First-principles data

Task: estimate the DFT (r2SCAN) result for 3C-IrSrO3.
Answer: ratio of bulk to shear moduli (K/G) 2.97, longitudinal wave velocity 5.57 km s⁻¹, transverse sound velocity 2.68 km s⁻¹, mean sound speed 3.02 km s⁻¹, θD 389 K and κ_min 1.1 W/mK

Q: What does DFT (r2SCAN) give for Rh3Zr2Y (space group P4/mmm)?
A: The reflectivity at 450 nm is 37 %, the reflectivity at 550 nm is 44 %, the reflectivity at 633 nm is 48 % and the reflectivity at 650 nm is 49 %.

Q: What does r2SCAN+rVV10 shifted to the HSE06 gap give for BaCaHgP2 (space group Cmc21)?
A: The static refractive index n(0) is 3.15, the optical permittivity ε_opt is 9.92, the refractive index at 589 nm is 3.78, the birefringence in the long-wavelength limit is 0.137, the birefringence at 589 nm is 0.315 and the photon energy at which the direct absorption coefficient reaches 1 μm⁻¹ is 1.42 eV.

Q: What does r2SCAN+U+rVV10 shifted to the HSE06 gap give for MnPmCsBr6 (space group P312)?
A: The n(E ⊥ c) at 589 nm is 1.79 and the refractive index at 589 nm for light polarized along c is 1.77.